First-principles data

| Formula | Symmetry | System | Method | Remark | Result |
|---|---|---|---|---|---|
| SrAgNiAs2 | I-4m2 | +2% biaxial strain in the (001) plane, other dimensions held | PBEsol | - | mean distance to the closest neighbouring atom 2.703 Å; minimum first-shell distance around Sr 3.338 Å; largest Sr–ligand distance in the first coordination shell 3.420 Å |
| HfSiO4 | F-43m | +2% biaxial strain in the (001) plane, other dimensions held | SevenNet-l3i5 (machine-learned potential) | - | ΔE vs. the undeformed cell 12.72 meV/atom; average in-plane stress (tensile positive) 4.210 GPa |
| rock salt RbBr | - | at 3 GPa | r2SCAN | - | me* 0.36 m₀ |
| rock salt TmP | - | - | PET-OMat-S (machine-learned potential) | without LO-TO splitting | maximum zone-center phonon frequency (no LO-TO splitting) 214 cm^-1 |